Simulation summary

CuCoCrO4 (space group P4122) by r²SCAN+U (remark: One compound that might be among its lowest competing phases, Cu5Co19O32 (structure by analogy, space group R3m, with 56 atoms in its primitive cell), went uncalculated, so the energy above the hull may be too low) → hull distance 18 meV/atom